Simulation summary

* beta-gallium(III) oxide (#12), O self-interstitial (O_i), net magnetization 1 μB (q = +1), 0 μB (q = 0): HISS + one-dimensional multiphonon theory with HSE06 coupling (remark: other routes probably dominate; depends on where the coupling is taken; such values missed their lab check badly, and real capture can be far faster) direct multiphonon capture cross-section at 300 K (electron capture at charge +1) 1e-17 cm²
* wurtzite gallium nitride, As-N pair (As_N–N_i), net magnetization 1 μB (q = 0), 0 μB (q = -1): r²SCAN + one-dimensional multiphonon theory with HSE06 coupling (remark: the pair isn't bound at some charges; such values missed their lab check badly, and real capture can be far faster) direct multiphonon capture cross-section at 300 K (electron capture at charge 0) 4.1e-17 cm²
* alpha-Al2O3 (R-3c), Re on Al's site, net spin 1 μB at charge +3 and 2 μB at charge +2: HSE06 + one-dimensional multiphonon theory (remark: from an extrapolated curve; the repulsion is overstated; such values missed their lab check badly, and real capture can be far faster) direct multiphonon capture cross-section at 300 K (hole capture at charge +2) 1.8e-21 cm², direct multiphonon capture cross-section at 150 K (hole capture at charge +2) 5e-23 cm², direct multiphonon capture cross-section at 450 K (hole capture at charge +2) 9.4e-21 cm², direct multiphonon capture coefficient at 300 K (hole capture at charge +2) 1.5e-14 cm³/s, activation energy of the capture cross-section near 300 K (hole capture at charge +2) 0.11 eV
* wurtzite zinc oxide (#186), As at the O position (As_O), spin magnetic moments of 1 and 2 μB in charge states +2 and +1, respectively, metastable in charge state +2: DD-r²SCAN + one-dimensional multiphonon theory with HSE06 coupling (remark: one charge is never the lowest (negative U); a lower electronic state was found; such values missed their lab check badly, and real capture can be far faster) direct multiphonon capture cross-section at 300 K (hole capture at charge +1) 4.8e-18 cm²